crystal, symmetry, functional, density [g/cm³], mean distance to the nearest neighbour [Å], lattice constant a [Å], lattice constant b [Å], lattice constant c [Å], mean distance from the C site to its 3 nearest neighbours [Å]
IrCuC₄ (iridium copper carbide), No. 65, r2SCAN, 7.760, 1.954, 6.516, 6.530, 3.056, 1.991